Calculated properties

r2SCAN+rVV10 run on PtCoO₂ (0001) deposited on Ba₃As₂O₈ (0001) (remark: this method failed a lab check: work of separation) finished: work per unit area to separate the interface into two free surfaces = 1.16 J/m2
r2SCAN+rVV10 run on calcium chloride (010) deposited on hexagonal molybdenum ditelluride (0001) finished: work per unit area to separate the interface into two free surfaces = 0.175 J/m2, minimum interfacial distance = 3.50 Å, interface dipole = 0.603 eV
r2SCAN+rVV10 run on copper germanium telluride (010) deposited on α-W (110) finished: work per unit area to separate the interface into two free surfaces = 2.34 J/m2, minimum interfacial distance = 2.58 Å, ΔΦ (Cu₂GeTe₃ relative to W) = -0.249 eV
r2SCAN+rVV10 run on arsenic telluride (201) deposited on InGaSb₂ (001) [zincblende (100)] finished: work per unit area to separate the interface into two free surfaces = 0.417 J/m2, minimum interfacial distance = 2.71 Å, interface dipole = 0.210 eV
r2SCAN+rVV10 run on CaMg₂As₂ (0001) deposited on cubic boron nitride (100) finished: work per unit area to separate the interface into two free surfaces = 2.21 J/m2, minimum interfacial distance = 1.99 Å, interface dipole = -1.72 eV
r2SCAN+rVV10 run on aluminum (100) deposited on FeAl₆ (001), lattice match 4 finished: work per unit area to separate the interface into two free surfaces = 2.06 J/m2, minimum interfacial distance = 2.31 Å, ΔΦ (Al relative to FeAl₆) = -0.0895 eV
r2SCAN+rVV10 run on Pn-3m Cu2O(110) on Pm-3m BaSnO3(110) finished: work per unit area to separate the interface into two free surfaces = 1.64 J/m2, minimum interfacial distance = 1.83 Å, interface dipole = -0.488 eV
r2SCAN+rVV10 run on Ta(110) on TiO2(001) (anatase structure) (remark: this method failed a lab check: a work of adhesion's change between two substrates) finished: reversible work per unit area to separate the interface into two free surfaces = 2.81 J/m2, work of adhesion (lesser of the work of separation and twice the metal surface energy) = 2.81 J/m2, contact angle (CA) = 91.0 °
r2SCAN+rVV10 run on titanium ditelluride (0001) deposited on Nb₃Te (111) finished: work per unit area to separate the interface into two free surfaces = 1.81 J/m2, minimum interfacial distance = 2.79 Å, ΔΦ (TiTe₂ relative to Nb₃Te) = 1.31 eV
r2SCAN+rVV10 run on LuRh₂ (111) deposited on gold (111) finished: work per unit area to separate the interface into two free surfaces = 3.33 J/m2, minimum interfacial distance = 2.77 Å, ΔΦ (LuRh₂ relative to Au) = -1.55 eV
r2SCAN+rVV10 run on TiAlN₂ (001) [rock salt (100)] deposited on LaZn (100) finished: work per unit area to separate the interface into two free surfaces = 2.15 J/m2, minimum interfacial distance = 2.01 Å, ΔΦ (TiAlN₂ relative to LaZn) = -2.42 eV
r2SCAN+rVV10 run on potassium chloride (100) deposited on ScNiBi (100) finished: work per unit area to separate the interface into two free surfaces = 0.601 J/m2, minimum interfacial distance = 2.57 Å, interface dipole = -2.47 eV
r2SCAN+rVV10 run on magnesium (0001) deposited on tantalum nitride (10-10) (P-6m2), lattice match 3 finished: work per unit area to separate the interface into two free surfaces = 1.69 J/m2, minimum interfacial distance = 2.06 Å, ΔΦ (Mg relative to TaN) = -1.61 eV
r2SCAN+rVV10 run on cobalt monosilicide (111) deposited on gallium germanium telluride (0001) (remark: this method failed a lab check: work of separation) finished: work per unit area to separate the interface into two free surfaces = 1.05 J/m2
r2SCAN+rVV10 run on bilayer VS2Cl2 (remark: this method failed a lab check: work of separation) finished: energy per unit area required to separate the layers = 0.224 J/m2
r2SCAN+rVV10 run on yttrium fluoride (010) deposited on barium metaniobate (010) finished: work per unit area to separate the interface into two free surfaces = 0.730 J/m2, minimum interfacial distance = 2.15 Å, interface dipole = -0.0579 eV
r2SCAN+rVV10 run on F-43m ZnS(110) on Ia-3 Dy2O3(110) finished: work per unit area to separate the interface into two free surfaces = 1.48 J/m2, minimum interfacial distance = 1.94 Å, interface dipole = 2.62 eV
r2SCAN+rVV10 run on tellurium dioxide (101) deposited on lead sulfide (100) finished: work per unit area to separate the interface into two free surfaces = 0.484 J/m2, minimum interfacial distance = 2.48 Å, interface dipole = -0.163 eV
r2SCAN+rVV10 run on dititanium nitride (111) deposited on gallium fluoride (10-14) (remark: this method failed a lab check: work of separation) finished: work per unit area to separate the interface into two free surfaces = 2.92 J/m2
r2SCAN+rVV10 run on silver bromide (100) deposited on barium selenide (100) finished: work per unit area to separate the interface into two free surfaces = 0.680 J/m2, minimum interfacial distance = 2.63 Å, interface dipole = 2.04 eV
r2SCAN+rVV10 run on barium hexafluorotitanate (11-20) deposited on copper gallium sulfide (101) finished: work per unit area to separate the interface into two free surfaces = 0.222 J/m2, minimum interfacial distance = 2.01 Å, interface dipole = -0.972 eV
r2SCAN+rVV10 run on aluminum antimonide (110) deposited on copper indium sulfide (110) finished: work per unit area to separate the interface into two free surfaces = 0.745 J/m2, minimum interfacial distance = 2.29 Å, interface dipole = -0.411 eV
r2SCAN+rVV10 run on cadmium germanium arsenide (110) deposited on barium trisulfide (001) finished: work per unit area to separate the interface into two free surfaces = 0.606 J/m2, minimum interfacial distance = 2.30 Å, interface dipole = 0.0372 eV
r2SCAN+rVV10 run on Cmcm Ta3N5(001) on P42/mnm SnO2(100) finished: work per unit area to separate the interface into two free surfaces = 1.03 J/m2, minimum interfacial distance = 2.08 Å, interface dipole = -0.931 eV
r2SCAN+rVV10 run on indium germanate (010) deposited on magnesium titanate (0001) finished: work per unit area to separate the interface into two free surfaces = 1.77 J/m2, minimum interfacial distance = 1.89 Å, interface dipole = 1.59 eV
r2SCAN+rVV10 run on P42/mnm NiF2(101) on R-3 CaMgC2O6(10-11) finished: work per unit area to separate the interface into two free surfaces = 0.871 J/m2, minimum interfacial distance = 2.07 Å, interface dipole = 1.43 eV
r2SCAN+rVV10 run on silica (001) (P4₁2₁2) deposited on neodymium orthoborate (101) finished: work per unit area to separate the interface into two free surfaces = 2.07 J/m2, minimum interfacial distance = 1.69 Å, interface dipole = 4.60 eV
r2SCAN+rVV10 run on silicon diselenide (010) deposited on copper indium diselenide (110) finished: work per unit area to separate the interface into two free surfaces = 0.153 J/m2, minimum interfacial distance = 3.37 Å, interface dipole = -0.214 eV
r2SCAN+rVV10 run on barium oxide (100) deposited on Bi₂Al₄O₉ (001) finished: work per unit area to separate the interface into two free surfaces = 0.798 J/m2, minimum interfacial distance = 2.27 Å, interface dipole = -1.67 eV
r2SCAN+rVV10 run on C2/c Y2GeO5(110) on P42/nmc HfO2(001) finished: work per unit area to separate the interface into two free surfaces = 1.84 J/m2, minimum interfacial distance = 1.76 Å, interface dipole = -0.762 eV
r2SCAN+rVV10 run on cobalt disilicide (111) deposited on silver gallium sulfide (110) (remark: this method failed a lab check: work of separation) finished: work per unit area to separate the interface into two free surfaces = 1.22 J/m2
r2SCAN+rVV10 run on lead selenide (100) deposited on Sr₃GeO (010) finished: work per unit area to separate the interface into two free surfaces = 0.884 J/m2, minimum interfacial distance = 2.21 Å, interface dipole = 1.33 eV